Computed values

formula & space group & functional & density of states within about 0.4 eV of the Fermi energy [states/eV per atom] \\
\hline
Pb3ZrPtS7 & I4mm & DFT (PBEsol) & 0.273 \\